Q: What does G0W0@ωB97X-D3(BJ)//ωB97X-D3(BJ) give for gaseous Fe(CO)3(PF3) (name: tricarbonyl(trifluorophosphine)iron) (remark: not checked against measurements; a ground state's spin is unsure)?
A: The EB of occupied level 13 (numbered from the HOMO, degenerate levels grouped) is 16.1 eV, the EB of occupied level 14 (numbered from the HOMO, degenerate levels grouped) is 16.4 eV, the EB of occupied level 15 (numbered from the HOMO, degenerate levels grouped) is 16.7 eV, the EB of occupied level 16 (numbered from the HOMO, degenerate levels grouped) is 17.3 eV, the EB of occupied level 17 (numbered from the HOMO, degenerate levels grouped) is 18.5 eV and the EB of occupied level 18 (numbered from the HOMO, degenerate levels grouped) is 19.2 eV.

Q: What does G0W0@ωB97X-D3(BJ)//ωB97X-D3(BJ) give for gaseous GaMe(OAc) (name: (acetato)(methyl)gallium) (remark: not checked against measurements)?
A: The EB of occupied level 13 (numbered from the HOMO, degenerate levels grouped) is 18.7 eV, the EB of occupied level 14 (numbered from the HOMO, degenerate levels grouped) is 22.1 eV, the EB of occupied level 15 (numbered from the HOMO, degenerate levels grouped) is 24.5 eV, the EB of occupied level 16 (numbered from the HOMO, degenerate levels grouped) is 26.0 eV, the EB of occupied level 17 (numbered from the HOMO, degenerate levels grouped) is 30.4 eV and the EB of occupied level 18 (numbered from the HOMO, degenerate levels grouped) is 33.6 eV.

Q: What does G0W0@ωB97X-D3(BJ)//ωB97X-D3(BJ) give for gaseous Rh(Me-amd)2 (name: bis(N,N'-dimethylacetamidinato)rhodium) (remark: not checked against measurements)?
A: The EB of occupied level 13 (numbered from the HOMO, degenerate levels grouped) is 10.1 eV, the EB of occupied level 14 (numbered from the HOMO, degenerate levels grouped) is 11.0 eV, the EB of occupied level 15 (numbered from the HOMO, degenerate levels grouped) is 11.3 eV, the EB of occupied level 16 (numbered from the HOMO, degenerate levels grouped) is 11.7 eV, the EB of occupied level 17 (numbered from the HOMO, degenerate levels grouped) is 12.1 eV and the EB of occupied level 18 (numbered from the HOMO, degenerate levels grouped) is 13.3 eV.

Q: What does G0W0@ωB97X-D3(BJ)//ωB97X-D3(BJ) give for gaseous Mo(acac)2 (name: bis(acetylacetonato)molybdenum) (remark: not checked against measurements)?
A: The EB of occupied level 13 (numbered from the HOMO, degenerate levels grouped) is 13.0 eV, the EB of occupied level 14 (numbered from the HOMO, degenerate levels grouped) is 13.5 eV, the EB of occupied level 15 (numbered from the HOMO, degenerate levels grouped) is 13.6 eV, the EB of occupied level 16 (numbered from the HOMO, degenerate levels grouped) is 14.1 eV, the EB of occupied level 17 (numbered from the HOMO, degenerate levels grouped) is 14.1 eV and the EB of occupied level 18 (numbered from the HOMO, degenerate levels grouped) is 14.2 eV.

Q: What does G0W0@ωB97X-D3(BJ)//ωB97X-D3(BJ) give for gaseous Y(NH2)(NEtMe)2 (name: amidobis(ethylmethylamido)yttrium) (remark: not checked against measurements)?
A: The EB of occupied level 13 (numbered from the HOMO, degenerate levels grouped) is 15.0 eV, the EB of occupied level 14 (numbered from the HOMO, degenerate levels grouped) is 15.3 eV, the EB of occupied level 15 (numbered from the HOMO, degenerate levels grouped) is 15.6 eV, the EB of occupied level 16 (numbered from the HOMO, degenerate levels grouped) is 18.9 eV, the EB of occupied level 17 (numbered from the HOMO, degenerate levels grouped) is 21.0 eV and the EB of occupied level 18 (numbered from the HOMO, degenerate levels grouped) is 23.7 eV.

Task: estimate the G0W0@ωB97X-D3(BJ)//ωB97X-D3(BJ) result for gaseous SiH2(OEt)2 (name: diethoxysilane).
Answer: EB of occupied level 13 (numbered from the HOMO, degenerate levels grouped) 16.8 eV and EB of occupied level 14 (numbered from the HOMO, degenerate levels grouped) 18.3 eV

Q: What does G0W0@ωB97X-D3(BJ)//ωB97X-D3(BJ) give for gaseous SiF2(OMe) (name: difluoro(methoxo)silicon) (remark: not checked against measurements)?
A: The EB of occupied level 13 (numbered from the HOMO, degenerate levels grouped) is 17.8 eV, the EB of occupied level 14 (numbered from the HOMO, degenerate levels grouped) is 19.5 eV, the EB of occupied level 15 (numbered from the HOMO, degenerate levels grouped) is 23.5 eV, the EB of occupied level 16 (numbered from the HOMO, degenerate levels grouped) is 32.1 eV and the EB of occupied level 17 (numbered from the HOMO, degenerate levels grouped) is 37.5 eV.

Task: estimate the G0W0@ωB97X-D3(BJ)//ωB97X-D3(BJ) result for gaseous Al(iPr)2 (name: diisopropylaluminium) (remark: not checked against measurements).
Answer: EB of occupied level 13 (numbered from the HOMO, degenerate levels grouped) 22.1 eV and EB of occupied level 14 (numbered from the HOMO, degenerate levels grouped) 24.4 eV

Task: estimate the G0W0@ωB97X-D3(BJ)//ωB97X-D3(BJ) result for gaseous SiMe2Et (name: ethyldimethylsilicon) (remark: not checked against measurements).
Answer: EB of occupied level 13 (numbered from the HOMO, degenerate levels grouped) 22.1 eV, EB of occupied level 14 (numbered from the HOMO, degenerate levels grouped) 22.6 eV and EB of occupied level 15 (numbered from the HOMO, degenerate levels grouped) 24.1 eV

Q: What does G0W0@ωB97X-D3(BJ)//ωB97X-D3(BJ) give for gaseous Se(OEt) (name: ethoxoselenium) (remark: not checked against measurements)?
A: The EB of occupied level 13 (numbered from the HOMO, degenerate levels grouped) is 16.7 eV, the EB of occupied level 14 (numbered from the HOMO, degenerate levels grouped) is 19.8 eV, the EB of occupied level 15 (numbered from the HOMO, degenerate levels grouped) is 20.2 eV, the EB of occupied level 16 (numbered from the HOMO, degenerate levels grouped) is 21.9 eV, the EB of occupied level 17 (numbered from the HOMO, degenerate levels grouped) is 24.7 eV and the EB of occupied level 18 (numbered from the HOMO, degenerate levels grouped) is 31.7 eV.

Q: What does G0W0@ωB97X-D3(BJ)//ωB97X-D3(BJ) give for gaseous Ti(SiMe3)Cl3 (name: trichloro(trimethylsilyl)titanium) (remark: not checked against measurements)?
A: The EB of occupied level 13 (numbered from the HOMO, degenerate levels grouped) is 23.2 eV and the EB of occupied level 14 (numbered from the HOMO, degenerate levels grouped) is 24.5 eV.

Task: estimate the G0W0@ωB97X-D3(BJ)//ωB97X-D3(BJ) result for gaseous Nb(NtBu)Br2 (name: dibromo(tert-butylimido)niobium) (remark: not checked against measurements).
Answer: EB of occupied level 13 (numbered from the HOMO, degenerate levels grouped) 14.3 eV, EB of occupied level 14 (numbered from the HOMO, degenerate levels grouped) 15.6 eV, EB of occupied level 15 (numbered from the HOMO, degenerate levels grouped) 15.8 eV, EB of occupied level 16 (numbered from the HOMO, degenerate levels grouped) 18.0 eV, EB of occupied level 17 (numbered from the HOMO, degenerate levels grouped) 22.7 eV and EB of occupied level 18 (numbered from the HOMO, degenerate levels grouped) 23.1 eV

Q: What does G0W0@ωB97X-D3(BJ)//ωB97X-D3(BJ) give for gaseous WI2 (name: tungsten diiodide) (remark: not checked against measurements)?
A: The EB of occupied level 13 (numbered from the HOMO, degenerate levels grouped) is 20.9 eV.

Task: estimate the G0W0@ωB97X-D3(BJ)//ωB97X-D3(BJ) result for gaseous RhCp(NH3) (name: ammine(cyclopentadienyl)rhodium) (remark: not checked against measurements).
Answer: EB of occupied level 13 (numbered from the HOMO, degenerate levels grouped) 13.5 eV, EB of occupied level 14 (numbered from the HOMO, degenerate levels grouped) 16.8 eV, EB of occupied level 15 (numbered from the HOMO, degenerate levels grouped) 17.4 eV, EB of occupied level 16 (numbered from the HOMO, degenerate levels grouped) 17.7 eV, EB of occupied level 17 (numbered from the HOMO, degenerate levels grouped) 21.7 eV and EB of occupied level 18 (numbered from the HOMO, degenerate levels grouped) 26.0 eV

Task: estimate the G0W0@ωB97X-D3(BJ)//ωB97X-D3(BJ) result for gaseous CuH(dmap) (name: (1-dimethylamino-2-propoxo)hydridocopper) (remark: not checked against measurements).
Answer: EB of occupied level 13 (numbered from the HOMO, degenerate levels grouped) 12.3 eV, EB of occupied level 14 (numbered from the HOMO, degenerate levels grouped) 12.3 eV, EB of occupied level 15 (numbered from the HOMO, degenerate levels grouped) 12.5 eV, EB of occupied level 16 (numbered from the HOMO, degenerate levels grouped) 12.6 eV, EB of occupied level 17 (numbered from the HOMO, degenerate levels grouped) 12.6 eV and EB of occupied level 18 (numbered from the HOMO, degenerate levels grouped) 12.8 eV

Q: What does G0W0@ωB97X-D3(BJ)//ωB97X-D3(BJ) give for gaseous CF2=CH (name: 2,2-difluorovinyl radical) (remark: not checked against measurements)?
A: The EB of occupied level 13 (numbered from the HOMO, degenerate levels grouped) is 26.0 eV, the EB of occupied level 14 (numbered from the HOMO, degenerate levels grouped) is 38.4 eV and the EB of occupied level 15 (numbered from the HOMO, degenerate levels grouped) is 40.3 eV.